Simulation summary

HSE06 ΔSCF on r2SCAN+rVV10 geometries gives a surface Hf atom (bonded to 6 O, and to F of the adsorbate; 1.2 Å below the adsorbate-free surface's top heavy atom) beside intact adsorbed BF3 on OH-terminated m-HfO₂(001) (7.6 bridging OH nm⁻²) (surface concentration Γ = 0.95 nm⁻²) (remark: its lab check passed, but had no case like this; less sure for a transition metal in a compound) a ΔE_B(Hf 4f7/2) relative to the substrate line of 0.49 eV.